DFT results

crystal & symmetry & case & method & result \\
\hline
SiSSe & P2$_1$/c & 2D sheet, 3 layers & r²SCAN+D3(BJ) & cleavage energy 0.2 J/m2 \\
WTi$_3$ & Cmcm & (001) slab, 6.6 Å film & DFT (r2SCAN) & work function 4.4 eV \\
SnTaHfSe$_6$ & Cm & 2D sheet, 1 layer & r²SCAN+D3(BJ) & cleavage energy 0.3 J/m2 \\
Au$_4$TiMg & P4/mmm & - & r²SCAN+SOC & density of states within about 0.2 eV of the Fermi level 0.550 states/eV per atom \\